VASP (HSE06 on PBE+U geometries) predicts that the As center in GaN has a transition level referenced to the VBM of 0.5868 eV, a capture barrier for holes of 0.0719 eV, a PL emission energy of 2.40 eV and a radiative C_n of 6.06 10⁻¹³ cm³/s.